Calculated properties

At the r2SCAN level, Ca3In2Te4 (R-3m, #166) shows a net moment of 0.00 μB/atom.
According to r2SCAN+rVV10, BePRb (Cmcm, #63) has a net moment of 0.00 μB/atom.
According to HSE06, BNaO2 (P21/c, #14) has a net moment of 0.00 μB/atom.
According to r2SCAN+rVV10, FGaO4S (Cm, #8) has a static permittivity of 5.3.